First-principles data

P42/mnm IrO2(101) on P63mc BeO(10-10)
functional: r²SCAN+rVV10 with HSE06 band edges
remark: this method failed a lab check: a barrier's change between two metals on one substrate
n-type Schottky barrier height: 6.57 eV
p-type Schottky barrier height: 3.02 eV

cubic KMgF₃(100)/tetragonal LaOF(001) heterojunction
functional: r²SCAN+rVV10 with HSE06 band edges
band offset VBM(KMgF₃) − VBM(LaOF): -3.55 eV
band offset CBM(KMgF₃) − CBM(LaOF): -0.15 eV

rhombohedral LaAlO₃(011̄2) on a bcc Nb(100) substrate, which rearranged
functional: r²SCAN+rVV10
remark: an idealized interface; this method failed its lab check
frozen-ion inverse interfacial capacitance: 0.6 m²/F
interface contribution to EOT (frozen ions): 0.2 Å

amorphous Si0.8La0.2O1.63N0.18 on GaN
functional: r2SCAN
remark: a learned potential made the glass
insulator density: 3.183 g/cm^3
high-frequency dielectric constant of the insulator: 2.675

ErSi on SiGe(110)
functional: r²SCAN with HSE06 band edges
remark: 4f levels left out
n-type Schottky barrier height: 0.70 eV
p-type Schottky barrier height: 0.33 eV

Cu(100)/ML MoSe₂
functional: r²SCAN+rVV10
work of separation without relaxation: 0.989 J m⁻²
interfacial spacing: 2.403 Å
WF of the contact: 4.670 eV
sheet-induced vacuum level shift: -0.197 eV

interface between VIr and CdTe(001)
functional: r2SCAN
specific interface energy γi: 1.55 J m⁻²

orthorhombic ZrSi(001) on a cubic GaN(110) substrate
functional: r²SCAN+rVV10
minimum atom–atom distance between film and substrate: 1.88 Å
interfacial dipole shift: -0.98 eV

interface between ZrGe and α-Ga₂O₃(112̄0)
functional: r2SCAN
specific interface energy γi: -3.39 J m⁻²

hexagonal ScB₂(101̄1) on a hexagonal C(0001) substrate
functional: r²SCAN+rVV10
interface separation energy: 0.47 J m⁻²
minimum atom–atom distance between film and substrate: 2.93 Å
ΔΦ (ScB₂ relative to C): -0.51 eV

cubic CuBr(100)/tetragonal InGaAs₂(001) [zincblende (100)] heterojunction, fit 3
functional: r²SCAN+rVV10
remark: not checked against measurements
band offset VBM(CuBr) − VBM(InGaAs₂): 0.66 eV
band offset CBM(CuBr) − CBM(InGaAs₂): 1.29 eV

orthorhombic Sb₂S₃(100) on a tetragonal InGaAs₂(001) [zincblende (100)] substrate
functional: r²SCAN+rVV10
interface separation energy: 0.33 J m⁻²
minimum atom–atom distance between film and substrate: 2.67 Å
interfacial dipole shift: -0.31 eV